transition-state theory on r²SCAN+rVV10 predicts that (1-ethyl-1,4-cyclohexadiene)(ethylbenzene)ruthenium adsorbed on amorphous SiO2 with a surface F density of 4.1 nm⁻² (1.45 nm² supercell, gas pressure 10 Pa) (remark: not checked against measurements; crowded by its periodic images; one patch of a glass that a learned potential made; the slab has a lower form) has a log10 of the equilibrium fractional coverage by the intact molecule, ignoring reactions (250 °C) of -7.1.

transition-state theory on r²SCAN+rVV10 gives the reaction InCp → C5H4In* + H* (by C-H scission; InCp = (cyclopentadienyl)indium) at a full inhibitor layer of butanethiol (bound by BuSH → C4H9S* + ½ H2; 5.9 per nm²), less one molecule per cell, on clean Mo(110) (1.54 nm² supercell, gas pressure 10 Pa) (remark: not checked against measurements; from a constrained structure, not a true saddle; the top may be a constrained point on the way into the layer; with estimated vibrations) a Arrhenius activation energy of the reaction from the adsorbed state (250 °C) of 0.58 eV, a log10 of the prefactor of the reaction from the adsorbed state in s⁻¹ (250 °C) of 12.1, a log10 of the rate constant of the reaction from the adsorbed state in s⁻¹ (250 °C) of 6.5, a log10 of the reverse rate constant in s⁻¹ (250 °C) of -1.3 and a log10 of the reaction probability per collision (250 °C) of -7.6.

r²SCAN+rVV10 predicts that HfCl4 adsorbed on a full inhibitor layer of methanethiol (bound by MeSH + OH* → CH3S* + H2O; 3.3 per nm²), less one molecule per cell, on amorphous HfO2 with 6.7 OH/nm² (1.19 nm² surface unit cell) (remark: not checked against measurements; one patch of a glass that a learned potential made) has a molecular adsorption energy (negative if bound) of -1.58 eV.

r²SCAN+rVV10 predicts that tricarbonyl(trimethylenemethane)ruthenium adsorbed on a full inhibitor layer of CF3C2H4SH (bound by CF3C2H4SH → C3H4SF3* + ½ H2; 5.6 per nm²), less one molecule per cell, on bare TiN(100) (1.78 nm² cell) (remark: its electronic state is in doubt) has a shortest distance from the molecule's O to an inhibitor's F of 2.79 Å, a height of the precursor's Ru above the undisturbed layer's top heavy atom of 1.6 Å and a net Bader charge of the adsorbed molecule of 0.03 e.

r²SCAN+rVV10 predicts that dichlorobis(cyclopentadienyl)hafnium adsorbed on bare cubic-phase TaN(100) with a distortion (1.54 nm² surface unit cell) (remark: not checked against measurements; a structure isn't fully relaxed; its electronic state is in doubt; the ideal slab's distortion is peculiar to this cell) has a molecular adsorption energy (negative if bound) of -2.71 eV.

transition-state theory on r²SCAN+rVV10 gives the reaction O-[C5H13O2Si]* + HfCl4 → O-HfCl3* + [C5H13O2Si]Cl* at a full inhibitor layer of trimethoxy(propyl)silane (bound by Si(nPr)(OMe)3 + H* → SiC5H13O2* + CH4O; 2.0 per nm²) on amorphous TiO2 with 4.1 OH per nm² (1.46 nm² cell, gas at 10 Pa) (remark: not checked against measurements; from a constrained structure, not a true saddle; one patch of a glass that a learned potential made; the product can fall back, so it assumes a further step that takes 1 s; the top may be a constrained point on the way into the layer; with estimated vibrations) a log10 of the net rate per site in s⁻¹, ignoring competing reactions (250 °C) of -9.0 and a log10 of the net rate per site in s⁻¹, ignoring competing reactions (350 °C) of -9.1.

transition-state theory on rev-vdW-DF2//r²SCAN+rVV10 gives the reaction O-H* + Si(nPr)Cl3 → O-Si(nPr)Cl2* + HCl (Si(nPr)Cl3 = trichloro(propyl)silane) on amorphous Al2O3 with 7.2 OH/nm² (1.11 nm² supercell, gas pressure 10 Pa) (remark: this method missed its lab check on sticking probabilities; a lower path may exist; an adduct forms first, over the path's highest saddle; one patch of a glass that a learned potential made; other bonds change too; the slab has a lower form) a log10 of the reaction probability per collision (250 °C) of -3.0.

transition-state theory on optB88-vdW//r²SCAN+rVV10 gives the reaction C5H13O3Si* + H2 → C5H14O3Si + H* at a full inhibitor layer of trimethoxy(propyl)silane (bound by Si(nPr)(OMe)3 + H* → SiC5H13O2* + CH4O; 2.0 per nm²) on amorphous WO3, OH coverage 4.1 nm⁻² (native WOx model) (1.46 nm² supercell, gas pressure 10 Pa) (remark: r2SCAN+rVV10 missed its lab check on layers' densities and losses; one patch of a glass that a learned potential made; the reference surface relaxed to a lower form) a log10 of the reverse rate constant in s⁻¹ (250 °C) of 8.9, a log10 of the rate constant of desorption of the gaseous product in s⁻¹ (250 °C) of 11.6 and a log10 of the reaction probability per collision (250 °C) of -22.8.